crystal & system & theory & remark & result \\
\hline
In-Ga-O in the amorphous phase (In:Ga at. ratio 2:1) & O atom (bonded to 4 In; to 3 In without the defect; 3.81 Å from the defect) at an O vacancy (charge 0; the missing O was bonded to 4 In; nearest metals In at 1.7 Å, In at 1.9 Å, In at 2.3 Å, In at 2.4 Å and Ga at 3.5 Å) & LAK on r2SCAN geometries & such values missed their lab check; a learned potential made the glass; it may ionize in a larger cell & ¹⁷O quadrupole coupling C_Q (eQV_zz/h) 3.32 MHz \\
Ga-Zn-O in the amorphous phase (Ga:Zn at. ratio 1:1) & O atom (bonded to 2 Ga and 1 Zn; 3.17 Å from the defect) at an O vacancy holding one H (charge -1; as H on metal; the missing O was bonded to 2 Ga and 1 Zn; nearest metals Ga at 1.7 Å, Ga at 2.0 Å, Zn at 2.2 Å, Ga at 3.6 Å and Ga at 3.6 Å) & r2SCAN & such values missed their lab check; a learned potential made the glass; metals trap two of the electrons & ¹⁷O quadrupole coupling C_Q (eQV_zz/h) 4.50 MHz; asymmetry parameter of the nuclear quadrupole interaction 0.49 \\